Computed values

DFT-r2SCAN gives Ca2IrCuGa (space group Imm2) a Fermi-level DOS projected onto Ca 3d orbitals (per eV per Ca atom) of 0.25, a Fermi-level DOS projected onto Ir 5d orbitals (per eV per Ir atom) of 0.42, a Fermi-level DOS projected onto Cu 3d orbitals (per eV per Cu atom) of 0.072, a Fermi-level DOS projected onto Ga 4s orbitals (per eV per Ga atom) of 0.045 and a Fermi-level DOS projected onto Ga 4p orbitals (per eV per Ga atom) of 0.66.